When Bi15GaO24 in P1, No. 1 is calculated with r²SCANh, the calculated band gap with spin-orbit coupling is 3.19 eV, the density is 8.24 g/cm³ and the energy above competing phases is 32 meV/atom.
We ran the study of doping limits (r²SCAN+rVV10, against HSE06's band edges) on Hg2MgSe3 in Imm2, No. 44 and found that its n-type doping limit below the conduction-band bottom is -0.49 eV, its p-type doping limit above the valence-band top is 0.13 eV and its higher doping limit is 0.13 eV.
We ran r²SCAN+rVV10 on CrMo8 in I4/mmm, No. 139 and found that its density is 9.98 g/cm³, its energy above competing phases is 62 meV/atom, its cohesive energy is 5.69 eV/atom and its states at Fermi level is 0.45 per eV per atom.
We ran r2SCAN on a neutral missing calcium atom in Ca4Sb2Te in I-42d, No. 122 and found that its change of the net moment by a vacancy is 1.04 μB.